Q: What does DFT (PBEsol) give for ZrSnO4 (Cmmm, no. 65)?
A: The volume is 12.5 Å³/atom.